Formula, Space group, System, Theory, Remark, Result
HgCdSi2As4, I-4, -, HSEsol, -, low-frequency dielectric constant 14.9
O₈Pt₃Zn₂, P4₃32, -, r²SCAN, -, rigidity modulus 45 GPa; Young's modulus 123 GPa
O₅TiW, P1̄, -, r2SCAN+U, without LO-TO splitting, maximum zone-center phonon frequency (no LO-TO splitting) 966 cm-1
Ba2AuP, I41/amd, -, r2SCAN's bands fitted to HSE06's (with spin-orbit coupling), -, "band-gap energy of the bands employed, from HSE06 with spin-orbit coupling (SOC) 0.85 eV"
YScO2F2, P21, -, r²SCAN, -, total magnetic moment per atom 0.00 μ_B/atom
Bi2SbAsO8, P21, -, "r2SCAN+rVV10 with the gap of HSE06, with independent particles", -, largest principal refractive index in the long-wavelength limit 2.22; WDD single-effective-oscillator energy E_o 8.4 eV
N₁₂P₆SZn₄, I4̄3m, (111) slab, r²SCAN, may be polar, γ_surf 2.09 J m⁻²
In3S4, C2/m, -, r²SCAN, -, majority-minus-minority spin polarisation of the current 0.00 %; smallest principal plasma frequency 1.39 eV; largest plasma energy ħω_p along any direction 4.23 eV; ρλ product 34.1 10⁻¹⁶ Ω m²; best-axis ρλ product 22.8 10⁻¹⁶ Ω m²; product of bulk resistivity and mean free path along the least favourable axis 200.9 10⁻¹⁶ Ω m²
Ag₆Li₃Mg₄Nb₃Sn₂Ti₂, P4/mmm, -, r²SCAN, -, mass density 6.44 g/cm^3; ΔE vs. competing phases 53 meV atom⁻¹; cohesion energy 3.39 eV atom⁻¹; DOS at the Fermi level 0.50 per eV per atom
AgAl₄K₃O₈, P2₁, (201) slab, r2SCAN+rVV10, -, γ_surf 1.28 J m⁻²
Al₂MgN₄W, P6₃/mmc, -, HSE06, -, calculated direct band gap 2.28 eV; mass density 6.58 g/cm^3; ΔE vs. competing phases 155 meV atom⁻¹
LiNiAsO4, P2/c, -, r2SCAN+U, -, heat of formation -1.55 eV atom⁻¹